First-principles data

With r2SCAN meta-GGA, we obtain for cubic MoFe2Al [Fm-3m] (remark: not the ground state; doubtful: it includes the strain energy of another functional's geometry) a formation energy of 0.00 eV atom⁻¹. With DFT (PBEsol), we obtain for orthorhombic RaPdO2 [Cmcm] a formation energy of -1.58 eV atom⁻¹. With rev-vdW-DF2, we obtain for orthorhombic ordered Sn1.5Ge1.5N4 [Imm2] (remark: doubtful: it includes the strain energy of another functional's geometry) a formation energy of 0.07 eV atom⁻¹. With DFT (PBEsol), we obtain for monoclinic Nb2Zr2B3 [C2/m] a formation energy of -0.50 eV atom⁻¹. Calculations on Mg2CdZn2Se5 [Imm2] with N12 (remark: doubtful: it includes the strain energy of another functional's geometry) yield a formation energy of -0.77 eV atom⁻¹. Calculations on monoclinic BaSr3S2H4 [Cm] with PET-MAD-S 1.6 (machine-learned potential) yield a formation energy of -1.37 eV atom⁻¹. Calculations on cubic YRhPdIn [F-43m] with DFT-LDA (remark: doubtful: it includes the strain energy of another functional's geometry) yield a formation energy of -0.77 eV atom⁻¹. Calculations on monoclinic V5Ru2 [C2/m] with r2SCAN meta-GGA yield a formation energy of -0.36 eV atom⁻¹. With r²SCAN+D3(BJ), we obtain for a sheet of Sb6S2Se2Te5 [C2/m] (1 layer) a formation energy of -0.13 eV atom⁻¹. With r2SCAN meta-GGA, we obtain for monoclinic Nb2Se [C2/m] a formation energy of -0.62 eV atom⁻¹. With PET-OMat-S+D3(BJ) (machine-learned potential), we obtain for monoclinic Cu4CoSi2S7 [C2] (remark: not the ground state) a formation energy of -0.50 eV atom⁻¹. Calculations on a sheet of NaAlP2Se6 [C2] (1 layer) with r²SCAN+rVV10 yield a formation energy of -0.54 eV atom⁻¹. Calculations on double perovskite Sr2IrCuO6 with SevenNet-0 (machine-learned potential) (remark: not the ground state; doubtful: it relaxed to a cell whose proportions differ from the given one's by over 8%) yield a formation energy of -1.60 eV atom⁻¹. Calculations on AuAlS2 [C2/c] with r²SCAN+SOC yield a formation energy of -0.83 eV atom⁻¹. Calculations on rhombohedral CaMgAu2 [R-3m] with r²SCAN+SOC (remark: doubtful: it includes the strain energy of another functional's geometry) yield a formation energy of -0.70 eV atom⁻¹. Calculations on Li2WO4-IV [C2/c] with r²SCAN+D3(BJ) yield a formation energy of -2.44 eV atom⁻¹. In experiments on Li2WO4 (R-3), the formation enthalpy is -1603 kJ/mol.